DFT results

The (010) surface plane of copper zinc gallium selenide CuZnGaSe3 (Cm, No. 8) (film thickness 4.0 Å) was studied in MS1 (remark: doubtful: it includes the strain energy of another functional's geometry), where its surface energy equals 0.26 J/m2.
Within PBEsol, the (001) surface of CeTeCl (P4/nmm) (8.1 Å film) is found to have a surface energy of 0.43 J/m2.
The (0001) surface plane of Sc4RhNi2 intermetallic (R-3m, No. 166) (film thickness 14.4 Å) was studied in SevenNet-l3i5 (machine-learned potential), where its surface energy equals 0.54 J/m2.
Within r2SCAN, the (11-20) surface plane of niobium silver tin carbide Nb4AgSnC2 (P-6m2, No. 187) (film thickness 4.8 Å) is found to have a surface energy of 2.11 J/m2.